wurtzite GaN (space group P63mc), Mn on Ga's site next to Si on Ga's site, charge +1, spin 2, about Cs symmetry, nucleus: Ga with 4 N at 1.94 to 1.96 Å, 3.16 Å from the atom with the most spin, mean of 2 alike / DD-PBE0 on HSE06 geometries (remark: the isotropic part lacks core polarization) / isotropic hf interaction constant a of ⁶⁹Ga: 15.1 MHz / axial hyperfine coupling constant b of ⁶⁹Ga (with A∥ = a + 2b): 0.94 MHz